DFT results

Within HSE06, an interstitial Ti atom in 4H-silicon carbide (4H polytype, charge 0, spin 1, about Cs symmetry, nucleus: C with 4 Si at 1.80 to 1.97 Å and 1 Ti at 2.14 Å, 2.14 Å from the atom with the most spin, mean of 2 alike) (remark: the ground state is unsure) is found to have a carbon-13 contact hyperfine coupling of -0.29 MHz, an anisotropic ¹³C HFC A_aniso (A∥ = A_iso + 2A_aniso) of 2.32 MHz, a net spin within the atom's Voronoi cell of 0.083 electrons and a spin-up minus spin-down p occupation in the atom's PAW sphere of 0.027 electrons.